DFT results

* AuN2Ti3 in P6_3/mmc, neutral point defect Ti_Au, 48-atom simulation cell: r2SCAN average outward relaxation of the first-neighbor shell around the defect 0.011 angstrom, largest displacement of a host atom 0.045 angstrom
* PdPt4Ti5 in P4/mmm, neutral point defect Pd_Pt (site 1 of 2), 40-atom simulation cell: r2SCAN average outward relaxation of the first-neighbor shell around the defect 0.004 angstrom, largest displacement of a host atom 0.027 angstrom
* HgS3Sn2 in I4/mmm, neutral point defect Va_Hg, 30-atom simulation cell: r2SCAN average outward relaxation of the first-neighbor shell around the defect 0.176 angstrom, largest displacement of a host atom 0.328 angstrom
* AlLaO8Ta2 in Cm, neutral point defect Va_Al, 48-atom simulation cell: r2SCAN average outward relaxation of the first-neighbor shell around the defect 0.299 angstrom, largest displacement of a host atom 0.874 angstrom